[PET-MAD-S 1.6 (machine-learned potential)] LiSrP (P63/mmc), (11-20) surface, 8.7 Å film: specific surface energy = 0.9 J/m^2
[r2SCAN meta-GGA] Al2PAs (P1): calculated maximum gap around the Fermi energy = 2.020 eV, calculated energy separation between the highest filled and lowest empty states = 2.020 eV